At the PET-OMat-S (machine-learned potential) level, V₃Ag₂ in I4/mmm, no. 139 (remark: without LO-TO splitting) shows a highest zone-center phonon of 306 cm⁻¹.
According to rev-vdW-DF2+SOC, U₂Ir₂In in P4/mbm, no. 127 has a magnetic moment of 0.17 μB per atom.
At the r2SCAN-L level, hydrogen fluoride (HF) in Fm3̄m, no. 225 (at 1.5 GPa) shows an onset of strong absorption (10 per μm) of 4.185 eV, a reflectance at 589 nm of 13.77 %, a refractive index at 589 nm of 2.180, an extinction coefficient at 589 nm of 0.000, a refractive index at 193 nm of 2.647 and an extinction coefficient at 193 nm of 1.042.
According to PBEsol, Zr₂N₂Te in P3̄m1, no. 164 has a density of states within about 0.2 eV of the Fermi level of 0.138 states/eV per atom.
According to rev-vdW-DF2, PdO₂F₅ in P1, no. 1 has a density of states within about 0.2 eV of the Fermi level of 0.708 states/eV per atom.
According to HSE06, Ba₂TiSnO₆ in P4/mmm, no. 123 (+5.4% shear strain between [001] and [110]) has a calculated band gap of 4.00 eV.
At the r2SCAN+rVV10 level, Fe₄PtPd in F4̄3m, no. 216 shows a formation energy of -0.11 eV per atom.
At the BEEF-vdW level, HfCdMg₂ in P4/mmm, no. 123 shows a bulk modulus of 64 GPa.
According to MACE-MPA-0 (machine-learned potential), YMn₂P₂ in I4/mmm, no. 139 has a formation energy of -1.00 eV per atom.
According to HSE06, WMoCo₃Al₃ in Pmm2, no. 25 has a volume of 13.6 Å³ per atom.
At the HSE06 level, diplatinum silicide (Pt₂Si) in P6̄2m, no. 189 shows a density of states within about 0.2 eV of the Fermi level of 0.164 states/eV per atom.
At the PBEsol level, Nb₂MoIr in Fm3̄m, no. 225 shows an elastic constant C44 of 101.9 GPa, a Poisson's ratio (Hill average) of 0.329, a longitudinal speed of sound in a polycrystal of 5.641 km/s, a transverse speed of sound in a polycrystal of 2.845 km/s and an elastic Debye temperature of 377.0 K.